Crystal & Symmetry & Method & Remark & Debye temperature (elastic) [K] \\
\hline
Sn$_{2}$HgBi$_{2}$ & #2 & PBEsol & - & 138.0 \\
NaAgGaBO$_{4}$ & #82 & MACE-MPA-0 (machine-learned potential) & - & 442.7 \\
ScCu$_{2}$Si & #63 & PBEsol & - & 453.4 \\
Ta$_{4}$Mo$_{3}$Ir & #47 & r²SCAN & - & 342.2 \\
Ta$_{4}$Ru$_{5}$Co & #12 & PET-OMat-S (machine-learned potential) & - & 363.8 \\
W$_{2}$BC$_{2}$ & #44 & PET-MAD-S 1.6 (machine-learned potential) & - & 486.4 \\
Hg8N4I3Cl & P-3m1 & PET-OMat-S (machine-learned potential) & - & 159.1 \\
SrPt$_{2}$InSb & #11 & PBEsol & - & 164.8 \\
BaYPt2 & P4/mmm & PBEsol & - & 188.7 \\
Hg$_{3}$TeSe$_{2}$ & #36 & PBEsol & - & 140.1 \\
Nb$_{5}$Ru$_{6}$Pt & #71 & PBEsol & - & 364.5 \\
Li2Mg2BiAs & P-4m2 & PBEsol & - & 303.1 \\
Zn$_{3}$Hg$_{2}$Se$_{2}$Te$_{3}$ & #8 & Stillinger-Weber (force field) & - & 194.7 \\
CdZn$_{3}$Se$_{3}$Te & #160 & PBEsol & - & 232.9 \\
Sn3Ge3S4Te2 & Cm & PET-OMat-S (machine-learned potential) & - & 193.4 \\
CuNi3Sn2Sb & Cm & PBEsol & - & 300.8 \\
CoBiS$_{2}$ & #12 & PBEsol & - & 240.7 \\
Ti$_{8}$MnWCo$_{2}$ & #12 & MACE-MPA-0 (machine-learned potential) & - & 357.8 \\
ordered InP$_{0.5}$Sb$_{0.5}$ & #46 & PBEsol & - & 227.3 \\
AgGeSiP$_{3}$ & #1 & r²SCAN & - & 386.7 \\
Ba3SrSi8 & P-3m1 & r²SCAN & - & 362.6 \\
W4Os8Ga3Sn & I4/mmm & PET-OMAD-S (machine-learned potential) & - & 306.1 \\
CaIrGa$_{4}$ & #51 & PBEsol & - & 312.0 \\
InGa4As4Sb & Imm2 & PBEsol & - & 289.2 \\
Mg$_{3}$CdHg$_{4}$Se$_{8}$ & #5 & PET-OMat-S (machine-learned potential) & doubtful: it relaxed to a cell whose proportions differ from the given one's by over 8% & 124.7 \\
K$_{2}$RbAuBr$_{2}$ & #44 & HSE06 & - & 131.0 \\
Ba$_{6}$SnGeO$_{2}$ & #225 & AM05 & - & 233.0 \\
MgZrRh & #62 & PBEsol & - & 326.4 \\
PbCd$_{3}$Se$_{4}$ & #8 & PET-MAD-S 1.6 (machine-learned potential) & - & 144.8 \\
Cu$_{8}$GaSiGe & #44 & MACE-MPA-0 (machine-learned potential) & - & 283.9 \\
VIr2Zn & P4/mmm & PBEsol & - & 364.3 \\
NiAgRuCu$_{2}$Al$_{5}$ & #8 & PET-OMat-S (machine-learned potential) & - & 390.8 \\